DFT results

Na + Br system (two neutral atoms in free space), lowest electronic state found, head-on collision, by centre-of-mass energy; scalar-relativistic MP2 (remark: not checked against measurements); distance of closest approach at 1 eV: 1.745 angstrom; distance of closest approach at 3 eV: 1.661 angstrom; distance of closest approach at 10 eV: 1.472 angstrom; distance of closest approach at 30 eV: 1.200 angstrom; distance of closest approach at 100 eV: 0.901 angstrom; distance of closest approach at 300 eV: 0.682 angstrom
monoclinic (P21/c) Hf0.5Zr0.5O2 with W on 6.25% of the cation sites and compensating vacancies on 3.12% of the cation sites, stress-free, one quasi-random Zr15Hf14W2O64 cell; DFT-PBEsol (remark: not checked against measurements); mean optical dielectric constant: 5.25
hydroxylated α-Al2O3(0001) (15.3 nm⁻² bridging OH) with 10.2 nm⁻² of the OH exchanged for Br, 1.37 nm² cell; r²SCAN+rVV10 (remark: a rebuilt layer, which a real surface needn't reach); avg. Bader partial charge prior to modification, surface Al binding 1 added Br: 2.60 e; mean QTAIM (Bader) atomic charge of surface Al in the modified surface, 1 added Br attached: 2.56 e; ⟨d(Al–O)⟩ of the intact back bonds before modification for surface Al bonded to 1 of the added Br atoms: 1.893 angstrom; final mean length of surviving Al–O back bonds at surface Al coordinated by 1 added Br: 1.855 angstrom
titanium ruthenium silicide TiRuSi (Pnma, #62), r2SCAN structure, axes b < a < c; LAK + Boltzmann transport with a constant relaxation time (remark: the same calculation in r2SCAN missed its lab check on Hall coefficients for a constant mean free path; the mean Hall coefficient's sign depends on the scattering that is assumed); ordinary Hall coefficient R_0 at 295 K in a weak field parallel to a (negative for electron-like carriers): 29.8 ×10⁻¹⁰ m³/C; weak-field ordinary Hall coefficient at 295 K with the magnetic field along the b axis: -4.67 ×10⁻¹⁰ m³/C; low-field ordinary Hall coeff. (295 K, B ∥ c, n-type negative): 0.230 ×10⁻¹⁰ m³/C; directional mean of the ordinary Hall coefficient for ω_cτ ≪ 1 at 295 K (R_H < 0 for electrons): 8.47 ×10⁻¹⁰ m³/C
wurtzite GaN doped with 16.7% In on the cation sites, (0001) film at +2% biaxial strain, one quasi-random Ga40In8N48 cell; DFT-r2SCAN (remark: the same calculation in r2SCAN+rVV10 missed its lab check); ε∞ (E ⊥ c): 5.93; electronic dielectric constant along [0001]: 5.95
amorphous HfO2 on an amorphous SiO2 substrate, O atom (bonded to 1 Si at 1.61 Å and 1 Ti at 1.88 Å with an angle of 140°; bonded to the added Ti; 0.2 Å into the amorphous SiO2 from the interface) at Ti on Hf's site (charge -1; spin moment 1 μB; at the interface) in a stack; HSE06 ΔSCF (remark: atoms' shifts narrowly missed their lab check; one small model of the interface; the mean of any spin-split line; includes a wider rearrangement of the stack); XPS binding-energy shift of O 1s from the same atom's defect-free value: -0.48 eV
bulk SiGe (F-43m) in which Bi substitutes for 6.25% of the Si (N_Bi = 1.5×10²¹ cm⁻³), ordered alloy, periodic array of neutral dopants, at the undoped r2SCAN lattice, no spin-orbit coupling; HSE06 on r²SCAN geometries (remark: not checked against measurements; the sampled k-points may miss some valleys); Fermi level relative to the conduction band minimum of the undoped host at the same electron concentration with a jellium background: 0.376 eV
the aqueous conversion of [Ga(NH3)4(H2O)2]³⁺ (octahedral, singlet) to [Ga(NH3)4(H2O)]³⁺ (trigonal bipyramidal, singlet), balanced by liquid water; PBE0-D3(BJ)/SMD//B3LYP-D4 with no outer waters (remark: not checked against measurements); standard free energy change ΔG° at 25 °C: 8.7 kJ/mol